Simulation summary

Q: What does r²SCAN+rVV10 give for a surface Ge atom (bonded to 3 Ge, and to Si of the adsorbate; 0.4 Å below the adsorbate-free surface's top heavy atom) beside intact adsorbed Si2Cl6 on bare Ge(100), with buckled dimers (p(2×2)) (coverage 0.78 per nm²) (remark: at best metastable, as a reacted form is lower)?
A: The shortest bond length Ge-Ge is 2.45 Å, the longest bond length Ge-Ge is 2.51 Å and the bond length Ge-Si (to the adsorbate) is 2.42 Å.